Task: estimate the r2SCAN+rVV10 result for L12 ThRh3 (110) deposited on CsCl-type YbPd (110).
Answer: W_sep 3.33 J/m², closest atomic contact across the interface 2.64 Å and CPD 0.993 eV

Task: estimate the r2SCAN+rVV10 result for cubic ScAuSn (110) deposited on tetragonal SnO2 (100).
Answer: W_sep 2.21 J/m², closest atomic contact across the interface 1.97 Å and interface dipole barrier -1.45 eV

Q: What does r2SCAN+rVV10 give for hexagonal Tb (10-10) deposited on cubic Pr2O3 (100) (remark: this method failed a lab check: work of separation)?
A: The W_sep is 2.43 J/m².

Task: estimate the r2SCAN+rVV10 with HSE06 band edges result for a fcc Au (111)/tetragonal Sr2ZnN2 (110) stack (remark: this method failed a lab check: a barrier's change between two metals on one substrate).
Answer: n-type Schottky barrier height 0.465 eV and p-type Schottky barrier height 1.16 eV

Q: What does r2SCAN+rVV10 give for tetragonal CoGa3 (001) deposited on cubic CdSe (100) (remark: this method failed a lab check: work of separation)?
A: The W_sep is 1.85 J/m².

Q: What does r²SCAN give for Zr2ZnIn3 [Cmmm]?
A: The density ρ is 7.87 g cm⁻³, the ΔE vs. competing phases is 3 meV per atom, the cohesive energy Ec is 3.74 eV per atom and the DOS at the Fermi level is 0.41 per eV per atom.

Q: What does a dielectric-dependent hybrid + SOC give for the junction between β-AlGaO3 and β-Al0.5In0.25Ga1.25O3 grown on β-Ga2O3(001)?
A: The conduction band step from β-AlGaO3 to β-Al0.5In0.25Ga1.25O3 is -0.720 eV, the calculated Eg(β-AlGaO3) is 6.04 eV and the calculated Eg(β-Al0.5In0.25Ga1.25O3) is 5.16 eV.

Task: estimate the r2SCAN+rVV10 result for fcc Pt (110) deposited on hexagonal CrSb (10-11), lattice match 4.
Answer: W_sep 3.75 J/m², closest atomic contact across the interface 2.50 Å and CPD 1.79 eV

Q: What does r2SCAN+rVV10 give for bcc Nb (100) deposited on antiperovskite Sr3BiN (100)?
A: The closest atomic contact across the interface is 1.99 Å and the interface dipole barrier is 1.83 eV.

Task: estimate the r2SCAN+rVV10 result for tetragonal ZrO2 (100) deposited on β-Mg2Si (110).
Answer: W_sep 1.57 J/m², closest atomic contact across the interface 1.94 Å and interface dipole barrier -1.86 eV

Q: What does r2SCAN+rVV10 give for rhombohedral BaSiF6 (11-20) deposited on hexagonal MoSe2 (0001)?
A: The W_sep is 0.262 J/m², the closest atomic contact across the interface is 3.05 Å and the interface dipole barrier is 0.222 eV.

Q: What does r²SCAN give for the (010) surface of Mg2ZnSe2S [Cmc21]?
A: The surface energy γ is 0.5 J/m².